DFT results

| crystal | symmetry | method | result |
|---|---|---|---|
| Ca-La-Ni compound CaLa2Ni6 | No. 191 | r2SCAN | mean atoms-in-molecules (AIM) basin volume for Ca 13.7 Å^3; mean atoms-in-molecules (AIM) basin volume for La 21.6 Å^3; mean atoms-in-molecules (AIM) basin volume for Ni 18.5 Å^3 |
| La-Cu-Al compound La6CuAl | No. 139 | r2SCAN | mean atoms-in-molecules (AIM) basin volume for La 33.3 Å^3; mean atoms-in-molecules (AIM) basin volume for Cu 27.4 Å^3; mean atoms-in-molecules (AIM) basin volume for Al 31.9 Å^3 |
| GeO2 | No. 5 | r2SCAN | mean atoms-in-molecules (AIM) basin volume for Ge 7.9 Å^3; mean atoms-in-molecules (AIM) basin volume for O 18.7 Å^3 |
| ZnIrF6 | P-31c | r2SCAN | mean atoms-in-molecules (AIM) basin volume for Zn 8.5 Å^3; mean atoms-in-molecules (AIM) basin volume for Ir 12.0 Å^3; mean atoms-in-molecules (AIM) basin volume for F 12.9 Å^3 |
| LaPtSb | P3m1 | r2SCAN+rVV10 | mean atoms-in-molecules (AIM) basin volume for La 22.0 Å^3; mean atoms-in-molecules (AIM) basin volume for Pt 27.2 Å^3; mean atoms-in-molecules (AIM) basin volume for Sb 26.6 Å^3 |
| Mg-Cr-Au compound Mg3CrAu12 | No. 123 | r2SCAN | mean atoms-in-molecules (AIM) basin volume for Mg 5.6 Å^3; mean atoms-in-molecules (AIM) basin volume for Cr 11.5 Å^3; mean atoms-in-molecules (AIM) basin volume for Au 20.6 Å^3 |
| magnesium zirconium indium nitride (MgZr4InN2) | No. 187 | r2SCAN | mean atoms-in-molecules (AIM) basin volume for Mg 10.7 Å^3; mean atoms-in-molecules (AIM) basin volume for Zr 18.6 Å^3; mean atoms-in-molecules (AIM) basin volume for In 27.6 Å^3; mean atoms-in-molecules (AIM) basin volume for N 12.6 Å^3 |
| La-In-Ga compound La5In2Ga | No. 55 | r2SCAN | mean atoms-in-molecules (AIM) basin volume for La 28.2 Å^3; mean atoms-in-molecules (AIM) basin volume for In 40.1 Å^3; mean atoms-in-molecules (AIM) basin volume for Ga 33.5 Å^3 |
| cesium actinium titanium oxide (CsAcTiO4) | No. 11 | r2SCAN | mean atoms-in-molecules (AIM) basin volume for Cs 38.5 Å^3; mean atoms-in-molecules (AIM) basin volume for Ac 23.2 Å^3; mean atoms-in-molecules (AIM) basin volume for Ti 8.4 Å^3; mean atoms-in-molecules (AIM) basin volume for O 18.9 Å^3 |
| cesium thallium bismuth bromide (CsTl2BiBr6) | No. 146 | r2SCAN+rVV10 | mean atoms-in-molecules (AIM) basin volume for Cs 39.4 Å^3; mean atoms-in-molecules (AIM) basin volume for Tl 33.9 Å^3; mean atoms-in-molecules (AIM) basin volume for Bi 22.3 Å^3; mean atoms-in-molecules (AIM) basin volume for Br 42.0 Å^3 |
| yttrium bismuth telluride (YBiTe3) | No. 160 | r2SCAN+rVV10 | mean atoms-in-molecules (AIM) basin volume for Y 16.6 Å^3; mean atoms-in-molecules (AIM) basin volume for Bi 27.5 Å^3; mean atoms-in-molecules (AIM) basin volume for Te 42.8 Å^3 |
| MnWO4 | P2/c | r2SCAN+U | mean atoms-in-molecules (AIM) basin volume for Mn 9.7 Å^3; mean atoms-in-molecules (AIM) basin volume for W 8.9 Å^3; mean atoms-in-molecules (AIM) basin volume for O 12.7 Å^3 |
| Y-Pt-Ga compound YPt3Ga2 | No. 194 | r2SCAN | mean atoms-in-molecules (AIM) basin volume for Y 14.0 Å^3; mean atoms-in-molecules (AIM) basin volume for Pt 21.2 Å^3; mean atoms-in-molecules (AIM) basin volume for Ga 12.6 Å^3 |
| Y-Sc compound YSc2 | No. 8 | r2SCAN | mean atoms-in-molecules (AIM) basin volume for Y 28.5 Å^3; mean atoms-in-molecules (AIM) basin volume for Sc 26.3 Å^3 |
| Sr2Ge2Bi | No. 127 | r2SCAN+rVV10 | mean atoms-in-molecules (AIM) basin volume for Sr 20.2 Å^3; mean atoms-in-molecules (AIM) basin volume for Ge 31.1 Å^3; mean atoms-in-molecules (AIM) basin volume for Bi 39.5 Å^3 |
| La-Ag compound LaAg12 | No. 139 | r2SCAN | mean atoms-in-molecules (AIM) basin volume for La 23.4 Å^3; mean atoms-in-molecules (AIM) basin volume for Ag 18.9 Å^3 |